| compound | space group | system | theory | remark | result |
|---|---|---|---|---|---|
| cubic BN | F-43m | substitutional carbon impurity at the nitrogen site (C_N), q = -1 | DFT-PBEsol | - | separation between the carbon atom and each of its 4 nearest boron atoms 1.55 angstrom; C–B bond-stretching force constant (4 nearest B neighbours) 16.8 eV/Å² |
| cubic BAs | F-43m | carbon interstitial (C_i), +1 charge state with 1 unpaired e⁻ | DFT-PBEsol | from a small supercell, whose images affect the defect strongly | d(C–B) to the closest B atom 1.43 angstrom; C–B stretching force constant for the nearest B atom 33.2 eV/Å²; separation between the carbon atom and each of its 2 nearest arsenic atoms 1.89 angstrom; C–As bond-stretching force constant (2 nearest As neighbours) 13.8 eV/Å² |